DFT results

formula, symmetry, case, method, remark, result
Nb2AlC2, No. 71, on the lattice of ZrNb2C2, DFT-PBEsol, -, "near-Fermi-level density of states (DOS, window half-width ≈ 0.2 eV) 0.486 states/eV per atom"
Zn2AgMg, No. 139, -, DFT-r2SCAN, -, mass per unit volume 6.814 g/cc; avg. NN distance r_NN 2.821 Å; lattice parameter a 4.026 Å; unit-cell parameter c 7.906 Å; mean Ag-site bond distance (CN = 12) 2.830 Å
Sc4AsS4, No. 87, -, DFT-HSE06, -, theoretical energy gap 0.00 eV
Al2HgSe4, No. 111, -, PET-OMat-S (machine-learned potential), -, formation enthalpy -0.67 eV atom⁻¹
ordered MgTe0.25Se0.75, No. 221, -, DFT-r2SCAN, -, maximum zone-centre phonon frequency ω_max of the modelled cell 273.3 1/cm; MgSe–MgTe mixing energy (Fm-3m endmembers as reference) 47.26 meV atom⁻¹
Sn5ZnS3Se3, R3, on the lattice of Cd5ZnS3Se3, DFT-r2SCAN, without LO-TO splitting, top zone-centre optical mode 286 1/cm
L12 SnPt3, -, -, rev-vdW-DF2, -, "near-Fermi-level density of states (DOS, window half-width ≈ 0.2 eV) 0.327 states/eV per atom; mean Fermi speed 2.958 10⁵ m/s"
RuInTlH6, No. 149, -, DFT (LDA), -, mean atomic volume 11.8 Å^3/atom
In3Fe, No. 136, -, PET-OMat-S (machine-learned potential), -, Voigt–Reuss–Hill shear modulus 39.82 GPa; Young's modulus E in the Hill approximation 101.8 GPa; C11 122.9 GPa; C12 51.43 GPa; C13 60.04 GPa; C33 99.52 GPa
KFrF2, No. 166, -3.6% biaxial strain in the (0001) plane, r2SCAN+SOC, -, elastic strain energy 9.263 meV atom⁻¹; direction-averaged in-plane stress σ_ip (positive for tension) -1.823 GPa
CdNa3F6, No. 146, -, r2SCAN+SOC, -, mean atomic volume 14.0 Å^3/atom
Ag2SrS2, No. 164, -, DFT-HSE06, without LO-TO splitting, top zone-centre optical mode 252 1/cm
B11 AuTi, -, -, r2SCAN+rVV10, -, "near-Fermi-level density of states (DOS, window half-width ≈ 0.2 eV) 0.505 states/eV per atom; mean Fermi speed 4.423 10⁵ m/s"
Ti4ZrS5Se5, P3m1, -, DFT-r2SCAN, -, "near-Fermi-level density of states (DOS, window half-width ≈ 0.4 eV) 0.264 states/eV per atom"
Ba4SeTe3, Pmmm, -, PET-MAD-S 1.6 (machine-learned potential), -, lowest optical phonon frequency at Γ (imaginary shown as negative) 43.79 1/cm
Sc6Ag4AlIn, I4/mmm, -, DFT-r2SCAN, -, "near-Fermi-level density of states (DOS, window half-width ≈ 0.4 eV) 0.740 states/eV per atom"